DFT results

Compound & Symmetry & Case & Theory & Remark & Result \\
\hline
SiC & P63mc & Mg on Si's site at the threading edge (a-type) dislocation, 4H polytype, Burgers vector 1/3⟨11-20⟩, line along [0001], glide plane (1-100), lowest core structure found, one defect per 10.1 Å of line & r2SCAN meta-GGA & this method missed its lab check in Si; may not be converged with the cell's size; a better reconstructed core would probably bind less & dislocation binding energy with the Fermi level at the middle of the band gap, positive if attractive, defect charge -2 in the bulk and 0 at the dislocation core 3.04 eV; segregation energy to the dislocation for charge state +1, sign chosen so that positive means attraction 5.00 eV; segregation energy to the dislocation for charge state 0, sign chosen so that positive means attraction 4.35 eV; segregation energy to the dislocation for charge state -1, sign chosen so that positive means attraction 3.48 eV; segregation energy to the dislocation for charge state -2, sign chosen so that positive means attraction 2.87 eV \\
zinc(II) selenide & F-43m, no. 216 & In_Zn at the Zn core of the 30° Shockley partial dislocation, Burgers vector 1/6⟨112⟩, line along ⟨110⟩, glide plane (111), core structure: glide set, unreconstructed, one defect per 16.0 Å of line & r2SCAN meta-GGA & this method missed its lab check in Si; includes the potential of a charged line, which depends on the cell & defect–dislocation binding energy at EF = EV + 0.57 eV, positive for attraction -0.26 eV; defect–dislocation binding energy at EF = EV + 1.56 eV, positive for attraction 1.26 eV \\
silicon & Fd-3m, no. 227 & thallium impurity on a silicon site at a pure-edge Lomer dislocation, Burgers vector 1/2⟨110⟩, line along ⟨110⟩, glide plane (001), core structure: 5/7 ring, one defect per 15.4 Å of line & HSE06 on r²SCAN geometries & the same calculation in r2SCAN missed its lab check; the crystal between the cell's cores is strongly sheared & segregation energy to the dislocation for charge state -1, sign chosen so that positive means attraction 1.58 eV \\
gallium(III) arsenide & F-43m, no. 216 & interstitial Ni at the As core of the vacancy-type Frank partial dislocation, partial with b = 1/3⟨111⟩ bounding a (111) stacking fault, ξ ∥ ⟨110⟩, lowest-energy core of those found, 1 defect per 16.0 Å of line length & HSE06 on r²SCAN geometries & the same calculation in r2SCAN missed its lab check in Si; the clean core has a lower form, which was corrected for; includes the potential of a charged line, which depends on the cell & dislocation binding energy with the Fermi level at the middle of the band gap, positive if attractive, defect charge 0 in the bulk and +1 at the dislocation core 1.29 eV; segregation energy to the dislocation for charge state +1, sign chosen so that positive means attraction 1.37 eV \\
elemental silver & Fm-3m, no. 225 & substitutional Ir on the Ag site at the 1/2⟨110⟩ edge dislocation, slip vector 1/2⟨110⟩ on (111), line sense along ⟨112⟩, one defect per 9.9 Å of dislocation length & DFT (PBEsol) & the same calculation in r2SCAN missed its lab check & dislocation binding energy Eb (Eb > 0 means attraction) 0.05 eV \\
boron arsenide & F-43m, no. 216 & C substituting for As at the B core of a 30° Shockley partial, Burgers vector 1/6⟨112⟩, line along ⟨110⟩, glide plane (111), core structure: glide set, with its core atoms paired along the line, one defect per 13.5 Å of line & HSE06 on r²SCAN geometries & the same calculation in r2SCAN missed its lab check in Si; includes the potential of a charged line, which depends on the cell & defect–dislocation binding energy at EF = EV + 0.12 eV, positive for attraction 0.41 eV; defect–dislocation binding energy at EF = EV + 1.16 eV, positive for attraction 0.41 eV \\
Rh & Fm-3m & Hf on Rh's site at the 1/2⟨110⟩ edge dislocation, Burgers vector 1/2⟨110⟩, line along ⟨112⟩, glide plane (111), one defect per 9.3 Å of line & DFT (PBEsol) & the same calculation in r2SCAN missed its lab check in other metals & dislocation binding energy Eb (Eb > 0 means attraction) 0.70 eV \\
aluminum nitride & P6_3mc, no. 186 & substitutional C on the N site at a mixed-type threading dislocation with b = a + c, b = (1/3)⟨11-23⟩, u = [0001], gliding on (1-100), lowest-energy core of those found, linear defect density 1/(10.0 Å) & dielectric-dependent r²SCAN hybrid on r²SCAN geometries & the same calculation in r2SCAN missed its lab check in Si; may not be converged with the cell's size & segregation energy to the dislocation for charge state -1, sign chosen so that positive means attraction 1.10 eV \\